Simulation summary

compound	symmetry	case	method	remark	result
IrO6Sc2	P4_2/mnm, tetragonal	Sr(Sc) center, 1/8 substitution	optB86b-vdW	-	average DOS within approximately ±0.4 eV of the Fermi level 0.624 states/eV per atom
AgAu2	I4_1/amd, tetragonal	-	SOGGA	-	average DOS within approximately ±0.4 eV of the Fermi level 0.317 states/eV per atom
Ag4LaZn8	C2/m, monoclinic	V(Zn)[0] center (site 4 of 4), 26-atom host supercell	PBEsol	-	average DOS within approximately ±0.4 eV of the Fermi level 0.418 states/eV per atom
Sb4Sn3	C2/m, monoclinic	Ga(Sn) center (site 1 of 3), 1/18 substitution	PBEsol	-	average DOS within approximately ±0.4 eV of the Fermi level 0.400 states/eV per atom
Ca3InPt8	Cm, monoclinic	Sc(Ca) center (next to 4 Ca and 12 Pt), 1/9 substitution	vdW-DF3-opt2	-	average DOS within approximately ±0.4 eV of the Fermi level 0.501 states/eV per atom
Hf3Zr9Mo3C14F	Cm	-	HSE03	-	average DOS within approximately ±0.4 eV of the Fermi level 0.223 states/eV per atom
BiNY2	P4/nmm, tetragonal	-	vdW-DF2	-	average DOS within approximately ±0.4 eV of the Fermi level 0.122 states/eV per atom
Au2Ca5Sn	Fmmm, orthorhombic	Zn(Au) center, 1/8 substitution	r2SCAN	-	average DOS within approximately ±0.4 eV of the Fermi level 0.592 states/eV per atom
In2Ir5Sn5	I4mm, tetragonal	V(Sn)[0] center (site 1 of 2), 36-atom host supercell	MS-B86bl	doubtful: the average over energy may be far from the value at the Fermi level itself, and can even change the other way	average DOS within approximately ±0.4 eV of the Fermi level 0.411 states/eV per atom
La2Pd5Pt	Pbam, orthorhombic	La(Pd)[0] center (site 3 of 3), 32-atom host supercell	SOGGA	-	average DOS within approximately ±0.4 eV of the Fermi level 0.247 states/eV per atom
Pd5Si2Y2	P4/mmm, tetragonal	V(Si)[0] center, 36-atom host supercell	r2SCAN	-	average DOS within approximately ±0.4 eV of the Fermi level 0.354 states/eV per atom
Se6SnTaTi	P3m1, trigonal	As(Se) center (site 6 of 6), 1/24 substitution	TASK	-	average DOS within approximately ±0.4 eV of the Fermi level 0.281 states/eV per atom
AsP2SSc4	Cmmm, orthorhombic	-	HSE06	-	average DOS within approximately ±0.4 eV of the Fermi level 0.201 states/eV per atom
CIn2Ti4	I4_1/amd, tetragonal	-	HSEsol	-	average DOS within approximately ±0.4 eV of the Fermi level 0.560 states/eV per atom
Co2Ge7Hf4Ni2Si	Cm, monoclinic	-	HSE06	-	average DOS within approximately ±0.4 eV of the Fermi level 0.313 states/eV per atom; energy of mixing ΔE_mix (reference states: Hf2CoNiSi4 and Hf2CoNiGe4, both in space group Pm) 7.746 meV/atom
Al3HfZn3	R-3m, rhombohedral	-	r2SCAN	-	average DOS within approximately ±0.4 eV of the Fermi level 0.315 states/eV per atom; polycrystalline shear modulus in the Voigt-Reuss-Hill approximation 55.45 GPa; VRH-averaged elastic modulus E 137.6 GPa; elastic constant C11 197.8 GPa; elastic constant C12 48.29 GPa; elastic constant C13 39.36 GPa
Mn2O5Sr2	Pbam, orthorhombic	Pb(Mn) center, 1/8 substitution	PBEsol	not the ground state	average DOS within approximately ±0.4 eV of the Fermi level 0.106 states/eV per atom; spin polarisation of the electronic states near the Fermi level 90.91 %; total spin magnetic moment of the cell 27 μB; largest local spin magnetic moment μ_spin 3.175 μB
CaGe2Rh2	P4/nmm, tetragonal	V(Rh)[0] center (4-fold site), 30-atom host supercell	vdW-DF2	-	average DOS within approximately ±0.4 eV of the Fermi level 0.492 states/eV per atom
AuAg2In2	Fmm2	-	MS2	-	average DOS within approximately ±0.4 eV of the Fermi level 0.300 states/eV per atom
Ge4La2MnNi3	P-4m2, tetragonal	Al(Ge) center (site 1 of 3), 1/16 substitution	r2SCAN+rVV10	-	average DOS within approximately ±0.4 eV of the Fermi level 0.530 states/eV per atom; spin polarisation of the electronic states near the Fermi level 2.74 %; total spin magnetic moment of the cell 14.62 μB; largest local spin magnetic moment μ_spin 3.784 μB
In2La6N	Fm-3m, cubic	C(N) center, 1/4 substitution	LDA	-	average DOS within approximately ±0.4 eV of the Fermi level 0.967 states/eV per atom
Pt3Ag5	Cmmm	-	HSE06	-	average DOS within approximately ±0.4 eV of the Fermi level 0.331 states/eV per atom; polycrystalline shear modulus in the Voigt-Reuss-Hill approximation 38.03 GPa; VRH-averaged elastic modulus E 104.5 GPa; polycrystalline Poisson's ratio ν (Hill average) 0.374; polycrystalline P-wave velocity 3.661 km/s; transverse sound velocity vt of the polycrystalline aggregate 1.641 km/s
CSi7	Pm, monoclinic	As(Si) center (site 2 of 7), 1/28 substitution	r2SCAN	-	average DOS within approximately ±0.4 eV of the Fermi level 0.134 states/eV per atom
Ga4IrPt3Sr2	P-4m2, tetragonal	Ga(Pt)[0] center (4-fold site), 30-atom host supercell	MVS	-	average DOS within approximately ±0.4 eV of the Fermi level 0.430 states/eV per atom
WAl12	Im-3	Ti substituting for W, 1 in 4	optB88-vdW	-	average DOS within approximately ±0.4 eV of the Fermi level 0.406 states/eV per atom
Mo3Se8Ta	Pm, monoclinic	Bi(Mo) center (site 3 of 3), 1/6 substitution	HSE06	-	average DOS within approximately ±0.4 eV of the Fermi level 0.242 states/eV per atom
Hf3S5Te	P3m1, trigonal	Se(Te) center, 1/4 substitution	OFR2	doubtful	average DOS within approximately ±0.4 eV of the Fermi level 0.166 states/eV per atom
Ge2NiPd3Si2	Pm, monoclinic	-	PBEsol	-	average DOS within approximately ±0.4 eV of the Fermi level 0.296 states/eV per atom; energy of mixing ΔE_mix (reference states: Pd3NiGe4 and Pd3NiSi4, both in space group Pm) 11.48 meV/atom
FePd2RuSc4	P4/mmm, tetragonal	-	PBEsol	-	average DOS within approximately ±0.4 eV of the Fermi level 0.425 states/eV per atom; energy of mixing ΔE_mix (reference states: Sc2RuPd and Sc2FePd, both in space group P4/mmm) 5.180 meV/atom
Ga2PdY	Cmcm, orthorhombic	Y(Pd)[0] center, 32-atom host supercell	HISS	-	average DOS within approximately ±0.4 eV of the Fermi level 0.319 states/eV per atom
LaPt8Sr3	Cm, monoclinic	V(Sr)[0] center (next to 3 La, 12 Pt and 1 Sr), 36-atom host supercell	HSE06	-	average DOS within approximately ±0.4 eV of the Fermi level 0.488 states/eV per atom
Ti5MoCu2	I4/mmm	neutral Ti vacancy (next to 2 Cu, 4 Mo and 8 Ti), 32-atom cell	BEEF-vdW	-	average DOS within approximately ±0.4 eV of the Fermi level 1.344 states/eV per atom